Computed values

Calculations on CrAs [Pnma] with PBEsol yield a magnetization M of 0.00 μB/atom. In experiments on CrAs (zincblende, F-43m), the saturation moment per atom is 1.5 μB (film, 300 K, epitaxial on GaAs(001), field in plane, SQUID magnetometry).
With LDA, we obtain for AlB₅As₆ [Amm2] a reciprocal of the direction-averaged inverse hole effective mass of 0.465 mₑ.